Computed values

DFT-r2SCAN gives Sc7TiNb2N10 [R-3m] a density of 5.25 g/cm³, an energy above competing phases of 0 meV/atom, a cohesive energy of 6.71 eV/atom and a states at Fermi level of 0.09 per eV per atom.

the Bethe-Salpeter equation for an X-ray absorption spectrum (on r2SCAN's bands) predicts that Al(CO3)F [P-6] has a cross-section at the first peak of the C K edge by the Bethe-Salpeter equation of 9.10 Mb.

DFT-HSE06 gives tribarium diantimonide (Ba3Sb2) [Fddd] a computed least direct gap of 1.00 eV, a density of 3.85 g/cm³ and an energy above competing phases of 131 meV/atom.

DFT (LDA) predicts that Sr2BeAl [R3m] has a volume of 31 Å³/atom.